Simulation summary

Compound, Method, Remark, Result
cubic InAs(110) deposited on monoclinic PbTi3O7(100), r2SCAN+rVV10, -, W_sep 0.362 J m⁻²; closest atomic contact across the interface 1.81 angstrom; interfacial dipole shift 0.949 eV
"fcc Au(111) deposited on rhombohedral AlF3(10-11), coincidence cell 2", r2SCAN+rVV10, this method failed a lab check: work of separation, W_sep 0.239 J m⁻²
interface between Pt(001) and NaTaO3(010), r2SCAN+rVV10, -, metal–substrate distance 2.25 angstrom
hexagonal ZrNi3(10-11) deposited on orthorhombic ScAlN2(010) [wurtzite (10-10)], r2SCAN+rVV10, this method failed a lab check: work of separation, W_sep 2.96 J m⁻²
ilmenite-type CaSnO3(01-12)/zircon-type GdVO4(110) heterostructure, r2SCAN+rVV10 with HSE06 band edges, 4f levels left out, ΔEv (CaSnO3 relative to GdVO4) 0.150 eV; ΔEc (CaSnO3 relative to GdVO4) 0.494 eV
tetragonal WB(001) deposited on cubic ScPt3(100), r2SCAN+rVV10, -, W_sep 4.24 J m⁻²; closest atomic contact across the interface 2.10 angstrom; contact potential difference Φ(WB) − Φ(ScPt3) -0.607 eV
"cubic CoAl(111)/rhombohedral KSmS2(0001) Schottky contact, coincidence cell 4", r2SCAN+rVV10 with HSE06 band edges, this method failed a lab check: a barrier's change between two metals on one substrate; 4f levels left out, n-SBH 2.77 eV; p-SBH 0.318 eV
tetragonal BaO2(001)/cubic BaO(100) heterostructure, r2SCAN+rVV10 with HSE06 band edges, -, ΔEv (BaO2 relative to BaO) -0.644 eV; ΔEc (BaO2 relative to BaO) -0.0143 eV
Zr on AlSb(001), r²SCAN, -, interfacial energy γ -0.324 J m⁻²
"bcc Na(100) deposited on B2 PrMg(100), coincidence cell 2", r2SCAN+rVV10, -, W_sep 0.774 J m⁻²; closest atomic contact across the interface 3.27 angstrom; contact potential difference Φ(Na) − Φ(PrMg) -0.838 eV
"bcc Li(100) deposited on hexagonal NiAs(10-11), coincidence cell 4", r2SCAN+rVV10, -, W_sep 2.20 J m⁻²; closest atomic contact across the interface 2.45 angstrom; contact potential difference Φ(Li) − Φ(NiAs) -1.93 eV
two-layer SnS, r2SCAN+rVV10, this method failed a lab check: normal stiffness, interfacial normal stiffness 86.8 GPa/nm
monoclinic BaTi2O5(10-1) deposited on orthorhombic BaTiO3(010), r2SCAN+rVV10, -, W_sep 2.04 J m⁻²; closest atomic contact across the interface 1.87 angstrom; interfacial dipole shift 0.241 eV
P213 RuSi(100) on I4/mmm Ca4P2O(001), r2SCAN+rVV10 with HSE06 band edges, -, ΔEv (RuSi relative to Ca4P2O) 0.770 eV; ΔEc (RuSi relative to Ca4P2O) -0.570 eV
"tetragonal TiAl3(101) deposited on trigonal CaSb2O6(10-11), coincidence cell 3", r2SCAN+rVV10, -, closest atomic contact across the interface 1.78 angstrom; interfacial dipole shift 0.108 eV
Fdd2 PtF4(100) on R-3c Al2O3(0001), r2SCAN+rVV10, -, W_sep 0.996 J m⁻²; closest atomic contact across the interface 1.81 angstrom; interfacial dipole shift 3.16 eV